First-principles data

Calculations on a Zn atom (bonded to 5 O; 3.50 Å from the defect) at an O vacancy (charge +2; the missing O was bonded to 1 In, 1 Ga and 2 Zn; nearest metals Zn at 2.2 Å, Ga at 2.3 Å, Zn at 2.4 Å, In at 2.6 Å and Zn at 3.4 Å) in amorphous In-Ga-Zn oxide (In:Ga:Zn = 2:1:3) with HSE06 on r²SCAN geometries (remark: such values missed their lab check; a learned potential made the glass) yield a quadrupole coupling C_Q of ⁶⁷Zn of 15.7 MHz.
Calculations on a Ga atom (with a share of the trapped electrons; neighbours O at 1.83 and 1.90 Å; H at 1.65 Å; nearest metal In at 2.86 Å; 1.37 Å from the defect) at an O vacancy with one H 2.3 Å away (charge -1; as H on metal; the missing O was bonded to 2 In and 1 Ga; the metals nearest to the vacant site are Ga at 1.4 Å, In at 1.8 Å, In at 2.2 Å, Ga at 3.3 Å and Zn at 3.5 Å) in amorphous InGaZnO4 cooled from the melt at 3 K/ps with LAK ΔSCF on r²SCAN geometries (remark: not checked against measurements; a learned potential made the glass; metals trap two of the electrons, and in HSE06 such forms are almost never as stable as charge +1; without the cell's charged background, about 0.2 eV higher per unit of positive charge) yield a core-level Ga 2p binding-energy shift (relative to its element's mean in the defect-free film) of -0.45 eV.
Calculations on the second transition state in the aqueous cleavage of the Si-O bond of Si(C6H5)(OH)2-OSiH3 (a cluster model of a low-k film or a silane's monolayer) by HF with H3O⁺ (3 further explicit waters, etchant at 1 mol/L, its parts already together, associative path; at this point: H transfer) with ωB97M-V/SMD//B3LYP-D4 yield a Si-O Wiberg bond order (bond to the leaving group) of 0.45, an intrinsic atomic orbital charge on the central Si of 1.83 e and an intrinsic atomic orbital charge on the leaving O of -0.93 e.
Calculations on the reaction CH3CH2I* → CH3CHI* + H* on Ru(0001) precovered with 5.9 CH3 per nm² (1.02 nm² cell) with RPBE//rev-vdW-DF2 (remark: an adsorbed state may be short-lived; the barrier may be too high, as the path starts above the reactants' lowest state) yield a reverse activation barrier from the separately adsorbed products of 0.75 eV.
With rev-vdW-DF2, we obtain for Co(CH2CHCH2)(CO)3 adsorbed on Si-terminated CoSi2(111) precovered with 2.7 N(CH3)2 per nm² (1.49 nm² cell) a longest Co-C bond length within the adsorbate of 2.10 Å, a C-C bond length within the adsorbate of 1.42 Å and a longest C-O bond length within the adsorbate of 1.16 Å.
Calculations on the reaction SnH3* + H* → SnH2* + H2(g) (elimination from an adsorbed fragment; the group's H leaves with the other site's H) at neighbouring atoms of two dimers in one row (Ge-SnH3 and Ge-H) on Ge(001)-(2×1) with all other surface sites capped by H (in-plane supercell area 2.56 nm²) with transition-state theory on HSE06-D3(BJ)//r²SCAN+rVV10 (remark: not checked against measurements) yield a log10 of the rate constant of crossing the barrier in s⁻¹ (300 °C) of -1.0, a log10 of the rate constant of crossing the barrier in s⁻¹ (400 °C) of 1.4 and a log10 of the rate constant of crossing the barrier in s⁻¹ (500 °C) of 3.1.
Calculations on a single Ag atom adsorbed on Al(110) with transition-state theory on r²SCAN+rVV10 (remark: this method missed its lab check on barriers; the prefactor is assumed, and may be tenfold off) yield a rate per path of exchange with a surface atom (25 °C) of 890000 s⁻¹, a rate per path of exchange with a surface atom (100 °C) of 1.7e+07 s⁻¹, a rate per path of exchange with a surface atom (250 °C) of 5.2e+08 s⁻¹ and a rate per path of exchange with a surface atom (400 °C) of 3.4e+09 s⁻¹.
Calculations on the reaction Cl* + H* → HCl(g) (recombinative desorption) at two bonded surface atoms (Ga-Cl and As-H) on otherwise clean (110)-oriented GaAs surface (in-plane supercell area 1.35 nm²) with transition-state theory on HSE06-D3(BJ)//r²SCAN+rVV10 (remark: r2SCAN+rVV10 missed its lab check on barriers) yield a log10 of the rate constant of crossing the barrier in s⁻¹ (400 °C) of 2.9, a log10 of the rate constant of crossing the barrier in s⁻¹ (550 °C) of 4.8 and a log10 of the rate constant of crossing the barrier in s⁻¹ (700 °C) of 6.1.
Calculations on Ni(tmeda)Cl2 adsorbed on Ni/Si-terminated NiSi(111) precovered with 5.2 CH3 per nm² (1.54 nm² cell, tmeda: tetramethylethylenediamine) with rev-vdW-DF2 (remark: this method missed its lab check on clean surfaces) yield an adsorption energy (negative if bound) of -0.61 eV.
Calculations on the reaction CH3CH* → CH3* + CH* on Ir(100) with RPBE//rev-vdW-DF2 (remark: not checked against measurements) yield a reaction energy (each species adsorbed separately) of -0.35 eV.
With transition-state theory on r²SCAN+rVV10, we obtain for W/Cu(110) (single adatom, 1.5% biaxial compression) (remark: not checked against measurements; the adatom is metastable, as it's lower once it enters or rearranges the surface; the adatom is partly embedded, or the surface buckles under it; the prefactor is assumed, and may be tenfold off) a rate per path of hopping in the easiest direction (25 °C) of 5e+08 s⁻¹, a rate per path of hopping in the easiest direction (100 °C) of 3.3e+09 s⁻¹, a rate per path of hopping in the easiest direction (250 °C) of 2.8e+10 s⁻¹ and a rate per path of hopping in the easiest direction (400 °C) of 9.3e+10 s⁻¹.
With RPBE ΔSCF on r²SCAN+rVV10 geometries, we obtain for a surface Mo atom (bonded to 10 Mo, and to 2 C of the adsorbate; 0.1 Å above the adsorbate-free surface's top heavy atom; one of 3 alike) beside intact adsorbed NiCp2 on clean Mo(110) (areal coverage of 0.89 per square nanometer) (remark: its lab check passed, but had no case like this; partly dissociated, with a bond stretched by over 18%; at best metastable, as a reacted form is lower) a core-level Mo 3d5/2 binding energy (from the Fermi level, calibrated to one measured line) of 227.77 eV and a core-level Mo 3d5/2 binding-energy shift (relative to the substrate's own line) of -0.13 eV.